First-principles data

* bare cubic-phase TaN(100) with a distortion, reaction [C4H9O3P]H* + HfCl4 → [C4H9O3P]HfCl3* + HCl at a full inhibitor layer of butylphosphonic acid (bound by BuPO3H2 → PC4H10O3* + ½ H2; 5.2 per nm²), at a gas pressure of 10 Pa, in a 1.54 nm² simulation cell: transition-state theory on optB88-vdW//r²SCAN+rVV10 (remark: not checked against measurements; a higher saddle may lie on the way; from a constrained structure, not a true saddle; the ideal slab's distortion is peculiar to this cell; with estimated vibrations) Arrhenius activation energy of the reaction from the adsorbed state (250 °C) 2.59 eV, log10 of the rate constant of the reaction from the adsorbed state in s⁻¹ (250 °C) -13.3, log10 of the reaction probability per collision (250 °C) -24.9
* pristine (100) surface of TiN, reaction [C6H6N]* + Si2Cl6 → Cl* + [C6H6N]Si(SiCl3)Cl2 at a full inhibitor layer of aniline (bound by aniline → C6H6N* + ½ H2; 4.5 per nm²), at a gas pressure of 10 Pa, in a 1.78 nm² simulation cell: transition-state theory on rev-vdW-DF2//r²SCAN+rVV10 (remark: not checked against measurements; a higher saddle may lie on the way; its electronic state is in doubt; with estimated vibrations) Arrhenius activation energy of the reaction from the adsorbed state (400 °C) 2.69 eV, log10 of the rate constant of the reaction from the adsorbed state in s⁻¹ (400 °C) -8.4
* OH-terminated amorphous SiO2 (4.1 OH nm⁻²), reaction C2H6ClSi* + H2 → C2H7ClSi + H* at a full inhibitor layer of dichlorodimethylsilane (bound by SiMe2Cl2 + H* → SiC2H6Cl* + HCl; 2.8 per nm²), at a gas pressure of 10 Pa, in a 1.45 nm² simulation cell: transition-state theory on ωB97M-V//r²SCAN+rVV10 (remark: r2SCAN+rVV10 missed its lab check on layers' densities and losses; one patch of a glass that a learned potential made; the slab has a lower form) Arrhenius activation energy of the reaction from the adsorbed state (250 °C) 2.68 eV, log10 of the rate constant of the reaction from the adsorbed state in s⁻¹ (250 °C) -15.9, log10 of the reverse rate constant in s⁻¹ (250 °C) -3.7, log10 of the rate constant of desorption of the gaseous product in s⁻¹ (250 °C) 13.0, log10 of the reaction probability per collision (250 °C) -28.6
* OH-terminated amorphous Al2O3 (7.2 OH nm⁻²), reaction O-H* + AsH3 → O-AsH2* + H2 (with that O pulled off the surface in the product's settled form, so that the unit has no bond to the surface), at a gas pressure of 10 Pa, in a 1.11 nm² simulation cell: transition-state theory on r²SCAN+rVV10 (remark: this method missed its lab check on sticking probabilities; a lower path may exist; one patch of a glass that a learned potential made; the slab has a lower form) Arrhenius activation energy of the reaction from the adsorbed state (250 °C) 1.82 eV, log10 of the prefactor of the reaction from the adsorbed state in s⁻¹ (250 °C) 11.1, log10 of the rate constant of the reaction from the adsorbed state in s⁻¹ (250 °C) -6.4, log10 of the reaction probability per collision (250 °C) -18.7